[r2SCAN meta-GGA] AgScSe₂ (space group R3̄m): E_f = -1.3 eV per atom